First-principles data

PtPd5Si3 [Amm2], neutral Pd-on-Si antisite (next to 8 Pd and 1 Pt), 36-atom cell
functional: DFT-r2SCAN
DOS within ~0.4 eV of EF: 0.317 states/eV per atom